DFT results

Within r2SCAN+rVV10, the reaction O-H* + GeCl4 → O-GeCl3* + HCl (first ligand exchange) on α-cristobalite SiO₂(101) surface with 4.9 single silanol groups/nm² (1.63 nm² cell) is found to have a vibrational zero-point contribution to the energy barrier from the adsorbed state of -0.01 eV, a ZPE contribution to the barrier height measured from the separated reactants of 0.00 eV, a change in zero-point energy upon adsorption, before any reaction of 0.01 eV and a ΔE_ZPE of reaction, separated products minus separated reactants of -0.12 eV.